Hf2Ti2In in #47 (biaxially strained by -1% in the (001) plane) was studied in DFT-r2SCAN, where its volume equals 19.9 Å³ per atom.
C6H6S6 in #14 (P = 3 GPa) was studied in HSE06+D3, where its theoretical smallest direct gap equals 3.360 eV.
Within DFT-PBEsol, Cr4GaTe4Se4 in F-43m (remark: doubtful: a missing or small moment may come from starting with too little spin, or none) is found to have a density of states within about 0.4 eV of the Fermi level of 0.676 states/eV per atom.
CoTi2Si2 in #12 was studied in TM (remark: doubtful: it includes the strain energy of another functional's geometry), where its energy of formation equals -0.88 eV per atom.